Calculations on an O atom (neighbours Ga at 1.86 Å (which has 3 O), Zn at 2.04 Å (4 O), In at 2.21 Å (5 O), In at 2.29 Å (6 O); 3.42 Å from the defect) at an O vacancy holding one H (charge 0; as H on metal; the missing O was bonded to 1 In, 1 Ga and 2 Zn; nearest metals Zn at 1.8 Å, Ga at 1.9 Å, Zn at 2.1 Å, In at 2.6 Å and Zn at 3.3 Å) in amorphous multicomponent oxide with In, Ga and Zn cations in a mole ratio of 4:2:3 with r2SCAN meta-GGA (remark: a learned potential made the glass; it may ionize in a larger cell; this form is never the stable one in HSE06) yield a s-orbital spin population in the atom's PAW sphere of 0.010 electrons and a p-orbital spin population in the atom's PAW sphere of 0.037 electrons. Calculations on an O atom (neighbours Ga at 1.84 Å (which has 4 O), Zn at 1.94 Å (4 O), In at 2.05 Å (3 O); 3.66 Å from the defect) at an O vacancy holding one H (charge 0; as H on metal; the missing O was bonded to 2 In and 2 Zn; nearest metals Zn at 1.8 Å, Zn at 2.0 Å, Ga at 3.3 Å, In at 3.3 Å and In at 3.4 Å) in amorphous InGaZnO4 of low density (5.24 g/cm³) with HSE06 on r2SCAN geometries (remark: a learned potential made the glass; it may ionize in a larger cell; this form is never the stable one in HSE06) yield a s-orbital spin population in the atom's PAW sphere of 0.010 electrons and a p-orbital spin population in the atom's PAW sphere of 0.084 electrons. With HSE06 on r2SCAN geometries, we obtain for a Ga atom (neighbours O at 1.83, 1.89 and 1.93 Å; nearest metal Zn at 2.74 Å; 2.14 Å from the defect) with the most spin in its sphere at an O vacancy holding one H (charge 0; as H on metal; the missing O was bonded to 2 Ga and 1 Zn; nearest metals Zn at 1.7 Å, Ga at 2.1 Å, Ga at 2.1 Å, Ga at 3.4 Å and Zn at 3.4 Å) in amorphous Ga-Zn oxide (Ga:Zn = 1:2) (remark: a learned potential made the glass; it may ionize in a larger cell; this form is never the stable one in HSE06) a s-orbital spin population in the atom's PAW sphere of 0.170 electrons, a p-orbital spin population in the atom's PAW sphere of 0.118 electrons and a d-projected spin population within the atomic PAW sphere of 0.004 electrons. Calculations on a Zn atom (neighbours O at 1.89, 1.98, 2.01 and 2.18 Å; nearest metal Zn at 2.92 Å; 4.2 Å from the defect) at an O vacancy holding one H (charge 0; as H on metal; the missing O was bonded to 2 Ga and 1 Zn; nearest metals Ga at 1.8 Å, Ga at 1.8 Å, Zn at 2.2 Å, Ga at 3.0 Å and Zn at 3.1 Å) in gallium zinc oxide (amorphous, 2 Ga per 1 Zn) with r2SCAN meta-GGA (remark: a learned potential made the glass; this form is never the stable one in HSE06) yield a s-orbital spin population in the atom's PAW sphere of 0.004 electrons, a p-orbital spin population in the atom's PAW sphere of 0.000 electrons and a d-projected spin population within the atomic PAW sphere of 0.004 electrons. Calculations on an O atom (neighbours Ga at 1.90 Å (which has 4 O), Zn at 1.99 Å (3 O), Zn at 2.12 Å (4 O), Ga at 2.34 Å (4 O); 2.42 Å from the defect) at an O vacancy (charge +1; the missing O was bonded to 2 Ga and 1 Zn; nearest metals Ga at 1.7 Å, Zn at 1.7 Å, Ga at 2.9 Å, Ga at 3.1 Å and Ga at 3.3 Å) in amorphous multicomponent oxide with In, Ga and Zn cations in a mole ratio of 1:4:1 with LAK on r2SCAN geometries (remark: a learned potential made the glass; this form is never the stable one in HSE06) yield a s-orbital spin population in the atom's PAW sphere of 0.017 electrons and a p-orbital spin population in the atom's PAW sphere of 0.122 electrons.